Simulation summary

tetragonal silicon disulfide, neutral Si_S, periodic cell with 24 atoms
functional: DFT (PBEsol)
mean radial shift ⟨Δr⟩ of the defect's first neighbours (negative if inward): -0.012 angstrom
maximum host-atom displacement: 0.190 angstrom